Simulation summary

aluminate sodalite Cd₄Al₆O₁₂S by DFT (r2SCAN) → mean Cd on-site force constant 134 N/m, mean Al on-site force constant 468 N/m, mean O on-site force constant 287 N/m, mean S on-site force constant 121 N/m
AgRh(PO₄)₂ (space group P1̄) by DFT (r2SCAN) → mean Ag on-site force constant 154 N/m, mean Rh on-site force constant 591 N/m, mean P on-site force constant 809 N/m, mean O on-site force constant 319 N/m
Al₄Cr₂O₉ (space group P3̄c1) by r2SCAN+U → mean Al on-site force constant 318 N/m, mean Cr on-site force constant 414 N/m, mean O on-site force constant 285 N/m
Ag₂Al₂Te₃S (space group C2) by r2SCAN+rVV10 → mean Ag on-site force constant 48 N/m, mean Al on-site force constant 150 N/m, mean Te on-site force constant 124 N/m, mean S on-site force constant 139 N/m
BaGeP₂ (space group I4̄2d) by r2SCAN+rVV10 → mean Ba on-site force constant 62 N/m, mean Ge on-site force constant 187 N/m, mean P on-site force constant 134 N/m
BaNdInO₄ (space group P2₁/c) by DFT (r2SCAN) → mean Ba on-site force constant 91 N/m, mean Nd on-site force constant 230 N/m, mean In on-site force constant 284 N/m, mean O on-site force constant 139 N/m
BaLaAgS₃ (space group Pnma) by r2SCAN+rVV10 → mean Ag on-site force constant 69 N/m, mean Ba on-site force constant 62 N/m, mean La on-site force constant 126 N/m, mean S on-site force constant 90 N/m
AlPSe₄ (space group P4̄2c) by r2SCAN+rVV10 → mean Al on-site force constant 177 N/m, mean P on-site force constant 286 N/m, mean Se on-site force constant 136 N/m
Th(AsO₄)F (space group C2/m) by DFT (r2SCAN) → mean Th on-site force constant 315 N/m, mean As on-site force constant 800 N/m, mean O on-site force constant 256 N/m, mean F on-site force constant 90 N/m
LiInSi2O6 (space group C2/c) by DFT (r2SCAN) → mean Li on-site force constant 58 N/m, mean In on-site force constant 299 N/m, mean Si on-site force constant 733 N/m, mean O on-site force constant 330 N/m
SrCa₃Cu₂O₆ (space group Cm) by DFT (r2SCAN) → mean Sr on-site force constant 160 N/m, mean Ca on-site force constant 122 N/m, mean Cu on-site force constant 254 N/m, mean O on-site force constant 145 N/m
Sr₄N₂Se (space group Cmcm) by DFT (r2SCAN) → mean Sr on-site force constant 93 N/m, mean N on-site force constant 76 N/m, mean Se on-site force constant 76 N/m
211 MAX phase vanadium aluminium carbide by DFT (r2SCAN) → mean V on-site force constant 282 N/m, mean Al on-site force constant 128 N/m, mean C on-site force constant 312 N/m
Ba(OCN)I (space group Pnma) by DFT (r2SCAN) → mean Ba on-site force constant 69 N/m, mean C on-site force constant 970 N/m, mean O on-site force constant 447 N/m, mean N on-site force constant 570 N/m, mean I on-site force constant 35 N/m
ZnTi(SO₄)₃ (space group R3c) by DFT (r2SCAN) → mean Zn on-site force constant 132 N/m, mean Ti on-site force constant 381 N/m, mean S on-site force constant 1221 N/m, mean O on-site force constant 375 N/m
ScCuSi (space group P-62m) by DFT (r2SCAN) → mean Sc on-site force constant 146 N/m, mean Cu on-site force constant 87 N/m, mean Si on-site force constant 158 N/m
RhS2 (space group Pa-3) by DFT (r2SCAN) → mean Rh on-site force constant 135 N/m, mean S on-site force constant 140 N/m
RbO₂H₂F (space group P4̄2₁m) by DFT (r2SCAN) → mean Rb on-site force constant 38 N/m, mean O on-site force constant 412 N/m, mean H on-site force constant 231 N/m, mean F on-site force constant 62 N/m
BiMnO(PO4) (space group P21/c) by r2SCAN+U → mean Bi on-site force constant 214 N/m, mean Mn on-site force constant 136 N/m, mean P on-site force constant 964 N/m, mean O on-site force constant 284 N/m
AgIrCl₂F₄ (space group C2/m) by DFT (r2SCAN) → mean Ag on-site force constant 57 N/m, mean Ir on-site force constant 701 N/m, mean Cl on-site force constant 111 N/m, mean F on-site force constant 143 N/m
Gd6BiO12 (space group R-3) by DFT (r2SCAN) → mean Gd on-site force constant 189 N/m, mean Bi on-site force constant 442 N/m, mean O on-site force constant 143 N/m
SrVO₃ (space group I4/mcm) by r2SCAN+U → mean Sr on-site force constant 101 N/m, mean V on-site force constant 326 N/m, mean O on-site force constant 169 N/m
Cd2SnGeAs4 (space group I-4) by r2SCAN+rVV10 → mean Cd on-site force constant 90 N/m, mean Sn on-site force constant 166 N/m, mean Ge on-site force constant 177 N/m, mean As on-site force constant 151 N/m
CuFeAlO4 (space group P4122) by r2SCAN+U → mean Cu on-site force constant 122 N/m, mean Fe on-site force constant 252 N/m, mean Al on-site force constant 292 N/m, mean O on-site force constant 215 N/m
double perovskite Cs₂KAgF₆ by DFT (r2SCAN) → mean Cs on-site force constant 26 N/m, mean K on-site force constant 68 N/m, mean Ag on-site force constant 377 N/m, mean F on-site force constant 77 N/m
tin(IV) oxide (space group Pbcn) by DFT (r2SCAN) → mean Sn on-site force constant 415 N/m, mean O on-site force constant 240 N/m
MgHgTe₂ (space group R3m) by r2SCAN+rVV10 → mean Mg on-site force constant 79 N/m, mean Hg on-site force constant 63 N/m, mean Te on-site force constant 98 N/m
strontium tetrachloroaluminate (space group P2/c) by r2SCAN+rVV10 → mean Sr on-site force constant 70 N/m, mean Al on-site force constant 266 N/m, mean Cl on-site force constant 95 N/m
AgCr2S4 (space group Fd-3m) by DFT (r2SCAN) → mean Ag on-site force constant 84 N/m, mean Cr on-site force constant 143 N/m, mean S on-site force constant 135 N/m
silver aluminium diselenide (space group P4̄m2) by r2SCAN+rVV10 → mean Ag on-site force constant 53 N/m, mean Al on-site force constant 162 N/m, mean Se on-site force constant 137 N/m
AgAuF6 (space group P312) by DFT (r2SCAN) → mean Ag on-site force constant 115 N/m, mean Au on-site force constant 815 N/m, mean F on-site force constant 120 N/m
Cs₂NiP₂S₆ (space group P2₁/c) by r2SCAN+rVV10 → mean Cs on-site force constant 26 N/m, mean Ni on-site force constant 88 N/m, mean P on-site force constant 396 N/m, mean S on-site force constant 147 N/m